compound, symmetry, case, theory, remark, substitutional energy [eV]
Ga2Ti3O, P4132, "point defect Al(Ga), 1 in 8", rev-vdW-DF2, doubtful: it includes the strain energy of another functional's geometry, 0.04
Zn5Mg2S6Se, R3m, "point defect Al(Zn) (site 5 of 5), 1 in 15", GGA-PBEsol, -, 1.05
SnSb2Te4, R-3m, "point defect Cd(Sb), 1 in 8", r²SCAN, doubtful: it includes the strain energy of another functional's geometry, -0.50
chalcopyrite MgSiP2, -, "point defect W(Si), 1 in 10", LAK, doubtful: it includes the strain energy of another functional's geometry, 2.29
Sb2Se2Te, R-3m, "point defect S(Se), 1 in 14", PBEsol+D3(BJ), doubtful: it includes the strain energy of another functional's geometry, -0.12
Al6Rh5Ru, Immm, "point defect Ga(Al) (next to 6 Rh and 2 Ru), 1 in 12", rev-vdW-DF2, doubtful: it includes the strain energy of another functional's geometry, 0.78
FeCrY2, R3m, "point defect Ni(Cr), 1 in 7", GGA-PBEsol, -, -0.62
Sc3S4, P-1, "point defect Se(S) (4-fold site), 1 in 16", r²SCAN, -, 0.51
SnHgCu2STe3, Cm, "point defect Cd(Hg), 1 in 4", SG4, doubtful: it includes the strain energy of another functional's geometry, -0.47
Ga2InPAs2, P3m1, "point defect Si(P) (site 2 of 2), 1 in 8", MS-B86bl, doubtful: it includes the strain energy of another functional's geometry, 1.40
ZnBe3Te4, P-43m, "point defect S(Te), 1 in 32", GGA-PBEsol, -, -0.86
GaAg2CaS4, I-42m, "point defect Te(S), 1 in 16", r²SCAN, -, 0.83
Zr7HfN8, C2/m, "point defect C(N) (site 4 of 4), 1 in 24", optB88-vdW, doubtful: it includes the strain energy of another functional's geometry, 1.56
Nb3B4, C2/m, "point defect Zr(Nb) (7-fold site), 1 in 15", GGA-PBEsol, -, 0.00
Ga2Se2Te, I41md, "As substituting for Se, 1 in 12", MACE-MPA-0 (machine-learned potential), -, 1.44
RuPdCaGe2, I-4m2, "point defect In(Pd), 1 in 5", PET-OMAD-S (machine-learned potential), -, 2.01
Zn2STe, R3m, "point defect Sb(S) (site 1 of 2), 1 in 8", HSE, doubtful: it includes the strain energy of another functional's geometry, 2.61
RuZr5, P4/mmm, "point defect Y(Zr) (site 3 of 3), 1 in 20", r²SCAN, -, 0.56
L21 AlCu2Ti, -, "point defect Cd(Al), 1 in 8", HSE, -, 0.92
PdNa2H4, I4/mmm, "point defect Fe(Pd), 1 in 4", PET-OMat-S (machine-learned potential), -, 2.23
CV2, P-3m1, "point defect Se(C), 1 in 9", HSE, -, 4.10
MoHfSb4, Cm, "point defect Bi(Sb) (next to 3 Hf and 2 Mo), 1 in 32", BEEF-vdW, doubtful: it includes the strain energy of another functional's geometry, 0.60
Sn2CoTa6, P31m, "point defect Bi(Sn), 1 in 6", HSE, doubtful: it includes the strain energy of another functional's geometry, 1.24
AuLiP2, C2/m, "point defect Hg(Au), 1 in 12", LDA, doubtful: it includes the strain energy of another functional's geometry, 0.29